Calculated properties

## a single Ru adatom at an A step (with a square microfacet), with Ta in every third site of its edge, of Ru(0001)
transition-state theory on r2SCAN+rVV10 with PBEsol's prefactor results
remark: this method missed its lab check on barriers; the program warned about an electronic state; the slab's magnetism may be an artefact; the added element's arrangement is assumed
intralayer hop rate per path on the terrace, 25 °C: 24000 s⁻¹
intralayer hop rate per path on the terrace, 100 °C: 1.1e+06 s⁻¹
intralayer hop rate per path on the terrace, 250 °C: 7.7e+07 s⁻¹
intralayer hop rate per path on the terrace, 400 °C: 8.4e+08 s⁻¹

## single nickel adatom at a close-packed step of Mo(110)
transition-state theory on r2SCAN+rVV10 results
remark: this method missed its lab check on barriers; the slab's magnetism may be an artefact
intralayer hop rate per path on the terrace, 25 °C: 33000 s⁻¹
intralayer hop rate per path on the terrace, 100 °C: 1.1e+06 s⁻¹
intralayer hop rate per path on the terrace, 250 °C: 6.3e+07 s⁻¹
intralayer hop rate per path on the terrace, 400 °C: 5.9e+08 s⁻¹

## single Rh adatom at an Ge-substituted B-type step of Rh(111), with every second edge atom replaced by Ge
transition-state theory on RPBE with PBEsol's prefactor results
remark: the same calculation in r2SCAN+rVV10 missed its lab check on barriers; the adatom is metastable, as it's lower once it enters or rearranges the surface; the added element's arrangement is assumed; only a scale, as the barrier is under 3 kT
intralayer hop rate per path on the terrace, 400 °C: 1.1e+11 s⁻¹

## a single Cu adatom at an A step (with a square microfacet), with Al in every second site of its edge, of Cu(111)
transition-state theory on RPBE with r2SCAN+rVV10's prefactor results
remark: the same calculation in r2SCAN+rVV10 missed its lab check on barriers; the added element's arrangement is assumed; only a scale, as the barrier is under 3 kT
intralayer hop rate per path on the terrace, 25 °C: 2.7e+11 s⁻¹
intralayer hop rate per path on the terrace, 100 °C: 4.1e+11 s⁻¹
intralayer hop rate per path on the terrace, 250 °C: 6.4e+11 s⁻¹
intralayer hop rate per path on the terrace, 400 °C: 8.2e+11 s⁻¹